Computed values

| formula | space group | system | method | remark | result |
|---|---|---|---|---|---|
| Al4N3P | Cmc2_1, orthorhombic | neutral interstitial hydrogen (H_i), 48 atoms per supercell, pure elements as reference | PET-OMat-S+D3(BJ) (machine-learned potential) | - | defect formation enthalpy ΔH_f 0.95 eV |
| tetragonal scheelite BiVO4 | I41/a | - | r²SCAN+rVV10 | - | ΔE_f -2.17 eV atom⁻¹ |
| intermetallic Pd3Cu(0001) surface | P6_3/mmc, hexagonal | film thickness 4.4 Å | BEEF-vdW | doubtful | electronic density of states near the Fermi level (within about 0.2 eV) 1.438 states/eV per atom |
| lithium ytterbium copper phosphide LiYbCu2P2 | P-3m1, trigonal | - | PBEsol | - | V/N 14.3 Å3/atom |